LiGe (I41/amd) | r²SCAN | imaginary part of the interband dielectric function at 0.5 eV 65 | imaginary part of the interband dielectric function at 0.75 eV 43 | imaginary part of the interband dielectric function at 1 eV 32 | imaginary part of the interband dielectric function at 1.25 eV 22 | imaginary part of the interband dielectric function at 1.5 eV 21 | imaginary part of the interband dielectric function at 2 eV 26
Zr5MoRh4 (P4/mmm) | r²SCAN | imaginary part of the interband dielectric function at 0.5 eV 72 | imaginary part of the interband dielectric function at 0.75 eV 51 | imaginary part of the interband dielectric function at 1 eV 38 | imaginary part of the interband dielectric function at 1.25 eV 31 | imaginary part of the interband dielectric function at 1.5 eV 24 | imaginary part of the interband dielectric function at 2 eV 17
YPt4Ga (Cmcm) | r²SCAN | imaginary part of the interband dielectric function at 0.5 eV 56 | imaginary part of the interband dielectric function at 0.75 eV 53 | imaginary part of the interband dielectric function at 1 eV 42 | imaginary part of the interband dielectric function at 1.25 eV 44 | imaginary part of the interband dielectric function at 1.5 eV 33 | imaginary part of the interband dielectric function at 2 eV 27
tetragonal CoNi6Zn (P4/mmm) | r²SCAN | imaginary part of the interband dielectric function at 3 eV 11 | imaginary part of the interband dielectric function at 5 eV 4.8
monoclinic InPPbSr2 (P21/m) | r2SCAN+rVV10 | imaginary part of the interband dielectric function at 3 eV 9.5 | imaginary part of the interband dielectric function at 5 eV 5.5
Mg2Pd5Sn (Pbam) | r²SCAN | imaginary part of the interband dielectric function at 3 eV 8.8 | imaginary part of the interband dielectric function at 5 eV 6.0
orthorhombic AlIrZr (Pnma) | r²SCAN | imaginary part of the interband dielectric function at 3 eV 19 | imaginary part of the interband dielectric function at 5 eV 10
Sr2Pd3Bi4 (I4/mmm) | r2SCAN+rVV10 | imaginary part of the interband dielectric function at 3 eV 9.9 | imaginary part of the interband dielectric function at 5 eV 6.9
tetragonal Fe4Zn8Zr (I4/mmm) | r²SCAN | imaginary part of the interband dielectric function at 3 eV 16 | imaginary part of the interband dielectric function at 5 eV 11
tetragonal CoFeSi2Zr (I-4m2) | r²SCAN | imaginary part of the interband dielectric function at 3 eV 13 | imaginary part of the interband dielectric function at 5 eV 8.5
cubic Ag3AsSe4 (P-43m) | r2SCAN+rVV10 | imaginary part of the interband dielectric function at 3 eV 7.4 | imaginary part of the interband dielectric function at 5 eV 4.9
orthorhombic Ni5Rh2Zn (Fmmm) | r²SCAN | imaginary part of the interband dielectric function at 3 eV 13 | imaginary part of the interband dielectric function at 5 eV 5.2
Y6AuS5 (C2/m) | r²SCAN | imaginary part of the interband dielectric function at 3 eV 3.3 | imaginary part of the interband dielectric function at 5 eV 4.1
monoclinic Hf2NbZn2 (C2/m) | r²SCAN | imaginary part of the interband dielectric function at 0.5 eV 88 | imaginary part of the interband dielectric function at 0.75 eV 71 | imaginary part of the interband dielectric function at 1 eV 47 | imaginary part of the interband dielectric function at 1.25 eV 28 | imaginary part of the interband dielectric function at 1.5 eV 24 | imaginary part of the interband dielectric function at 2 eV 22
TiF (P3m1) | r2SCAN+U+rVV10 | imaginary part of the interband dielectric function at 3 eV 11 | imaginary part of the interband dielectric function at 5 eV 3.8
orthorhombic AgMg8Pt2 (Imm2) | r²SCAN | imaginary part of the interband dielectric function at 3 eV 5.5 | imaginary part of the interband dielectric function at 5 eV 2.4
cubic NbTaVW (F-43m) | r²SCAN | imaginary part of the interband dielectric function at 0.5 eV 77 | imaginary part of the interband dielectric function at 0.75 eV 50 | imaginary part of the interband dielectric function at 1 eV 64 | imaginary part of the interband dielectric function at 1.25 eV 37 | imaginary part of the interband dielectric function at 1.5 eV 23 | imaginary part of the interband dielectric function at 2 eV 21
trigonal CGeHfNb (P-3m1) | r²SCAN | imaginary part of the interband dielectric function at 0.5 eV 57 | imaginary part of the interband dielectric function at 0.75 eV 46 | imaginary part of the interband dielectric function at 1 eV 37 | imaginary part of the interband dielectric function at 1.25 eV 23 | imaginary part of the interband dielectric function at 1.5 eV 21 | imaginary part of the interband dielectric function at 2 eV 19
Ni6SiB2 (Immm) | r²SCAN | imaginary part of the interband dielectric function at 0.5 eV 102 | imaginary part of the interband dielectric function at 0.75 eV 72 | imaginary part of the interband dielectric function at 1 eV 43 | imaginary part of the interband dielectric function at 1.25 eV 29 | imaginary part of the interband dielectric function at 1.5 eV 24 | imaginary part of the interband dielectric function at 2 eV 19
LaPdAl4 (Cmcm) | r²SCAN | imaginary part of the interband dielectric function at 3 eV 14 | imaginary part of the interband dielectric function at 5 eV 7.3
cubic Ge6Ru7Zr4 (Im-3m) | r²SCAN | imaginary part of the interband dielectric function at 3 eV 22 | imaginary part of the interband dielectric function at 5 eV 11
rhombohedral Au4HgP10 (R3m) | r²SCAN | imaginary part of the interband dielectric function at 0.5 eV 25 | imaginary part of the interband dielectric function at 0.75 eV 11 | imaginary part of the interband dielectric function at 1 eV 5.6 | imaginary part of the interband dielectric function at 1.25 eV 3.8 | imaginary part of the interband dielectric function at 1.5 eV 4.1 | imaginary part of the interband dielectric function at 2 eV 8.3
tetragonal Au7Ca2In (P-4m2) | r²SCAN | imaginary part of the interband dielectric function at 0.5 eV 125 | imaginary part of the interband dielectric function at 0.75 eV 54 | imaginary part of the interband dielectric function at 1 eV 30 | imaginary part of the interband dielectric function at 1.25 eV 22 | imaginary part of the interband dielectric function at 1.5 eV 15 | imaginary part of the interband dielectric function at 2 eV 9.5
Zr4CuAg (P4/mmm) | r²SCAN | imaginary part of the interband dielectric function at 0.5 eV 58 | imaginary part of the interband dielectric function at 0.75 eV 53 | imaginary part of the interband dielectric function at 1 eV 34 | imaginary part of the interband dielectric function at 1.25 eV 31 | imaginary part of the interband dielectric function at 1.5 eV 31 | imaginary part of the interband dielectric function at 2 eV 23
tetragonal CaNi4Si2 (P42/mnm) | r²SCAN | imaginary part of the interband dielectric function at 3 eV 8.7 | imaginary part of the interband dielectric function at 5 eV 6.2
orthorhombic CuNbPt2 (Pmmn) | r²SCAN | imaginary part of the interband dielectric function at 0.5 eV 36 | imaginary part of the interband dielectric function at 0.75 eV 19 | imaginary part of the interband dielectric function at 1 eV 19 | imaginary part of the interband dielectric function at 1.25 eV 30 | imaginary part of the interband dielectric function at 1.5 eV 30 | imaginary part of the interband dielectric function at 2 eV 28
orthorhombic Al7Zn5 (Pmm2) | r²SCAN | imaginary part of the interband dielectric function at 3 eV 9.5 | imaginary part of the interband dielectric function at 5 eV 1.5
rhombohedral AgAu4CaMg2 (R-3m) | r²SCAN | imaginary part of the interband dielectric function at 0.5 eV 88 | imaginary part of the interband dielectric function at 0.75 eV 55 | imaginary part of the interband dielectric function at 1 eV 33 | imaginary part of the interband dielectric function at 1.25 eV 24 | imaginary part of the interband dielectric function at 1.5 eV 23 | imaginary part of the interband dielectric function at 2 eV 13
Ta2Ni3Ga (P63/mmc) | r²SCAN | imaginary part of the interband dielectric function at 3 eV 14 | imaginary part of the interband dielectric function at 5 eV 8.5
orthorhombic IrNi3 (Imm2) | r²SCAN | imaginary part of the interband dielectric function at 0.5 eV 130 | imaginary part of the interband dielectric function at 0.75 eV 81 | imaginary part of the interband dielectric function at 1 eV 62 | imaginary part of the interband dielectric function at 1.25 eV 52 | imaginary part of the interband dielectric function at 1.5 eV 45 | imaginary part of the interband dielectric function at 2 eV 29
Pd5CuAs (P4/mmm) | r²SCAN | imaginary part of the interband dielectric function at 3 eV 12 | imaginary part of the interband dielectric function at 5 eV 4.8
rhombohedral LaPdPt2 (R-3m) | r²SCAN | imaginary part of the interband dielectric function at 0.5 eV 71 | imaginary part of the interband dielectric function at 0.75 eV 37 | imaginary part of the interband dielectric function at 1 eV 32 | imaginary part of the interband dielectric function at 1.25 eV 26 | imaginary part of the interband dielectric function at 1.5 eV 32 | imaginary part of the interband dielectric function at 2 eV 24